At the DFT-PBEsol level, off-center S_Ti in Si2Ti in Fddd (with a the shortest axis and c the longest) (remark: not checked against measurements; a lower pair with a displaced host atom isn't counted; only metastable, as the same atoms are lower as a pair) shows a defect formation energy relative to the lowest-energy S site at the Si-rich limit where a native defect becomes spontaneous of 0.10 eV.